DFT results

Compound  Symmetry  Case  Functional  Result
cesium lanthanum tantalum oxide (Cs$_2$LaTa$_2$O$_8$)  P4/mmm, tetragonal  uniaxially strained by +1.6% along [100]  PBE  E(ε) − E(0) 2.342 meV/atom; longitudinal stress in uniaxial tension (+) or compression (−) 2.703 GPa
Hf3TiO8  Pmmm  -  PET-OMat-S (machine-learned potential)  cell volume per atom 10.5 Å³/atom
lutetium aluminum oxide (LuAlO$_3$)  P6$_3$/mmc, hexagonal  -  PBE  cell volume per atom 11.7 Å³/atom
Al$_5$InGa$_2$Sb$_2$As$_6$  Pm, monoclinic  -  PBEsol  mean distance d$_{avg}$ of the 4 nearest atoms from the Sb site 2.650 Å